r²SCAN run on non-crystalline InGaZnO₄ formed by cooling at 3 kelvin per picosecond, O atom (bonded to 2 In, 1 Ga and 1 Zn; 2.88 Å from the defect) at interstitial H (charge -1; as H on metal; nearest metals Zn at 1.7 Å, In at 1.8 Å, In at 2.8 Å, Ga at 3.3 Å and Zn at 3.5 Å) (remark: not checked against measurements; a learned potential made the glass; usually not the lowest form at this charge; without the cell's charged background, about 0.2 eV higher per unit of positive charge; with the core hole its sign may differ) finished: O 1s XPS binding energy shift (initial-state approximation) referenced to the mean of all O sites in the defect-free film = 0.18 eV, initial-state O 1s core-level binding energy shift relative to the same atom in the defect-free structure = -0.13 eV
r2SCAN+rVV10 run on amorphous SiO₂ with an OH coverage of 4.1 nm⁻², etch step (*O)2SiF(OH) + HF(g) + H2O(g) → (*O)2SiF2 + H2O(g) + H2O(g) (HF replacing OH, with H2O as the proton's relay), initial bond lengths at one Si site: Si–F 1.59 Å, Si–O 1.59, 1.61, 1.63 Å, cell area 1.45 nm² (remark: one patch of a glass that a learned potential made; one site of one small amorphous model; the reference surface relaxed to a lower form; the surface is metastable, as it has a lower form) finished: ΔZPE for co-adsorbing both reactant molecules prior to reaction = 0.20 eV, zero-point contribution to the reaction energy with reactants and products both at infinite separation = 0.01 eV